crystal, space group, system, functional, result
C₃NTi₈, "C222, orthorhombic", -, MACE-MPA-0 (machine-learned potential), E_f -0.8 eV per atom
zinc-blende AsB (110) surface, -, 20.4 Å film, HSE06@PBE, CBM depth below vacuum 4.3 eV
ReSTe, "P6₃mc, hexagonal", "two-dimensional (2D) nanosheet, 1 layer", PBE+D3(BJ), average distance from each atom to its closest neighbor 2.509 angstrom; height difference Δz between the highest and lowest atoms 3.570 angstrom; lattice parameter a 3.210 angstrom
zinc-blende GaP, F-43m, "Si substituting for P, 1 in 16", PET-MAD-S 1.6 (machine-learned potential), energy of substitution 1.6 eV